First-principles data

HSE06 hybrid DFT gives a neutral Al-on-As antisite (site 5 of 7) in In3Ga3AlAs7 (P1) (28-atom cell) a theoretical E_LUMO − E_HOMO of 0.000 eV.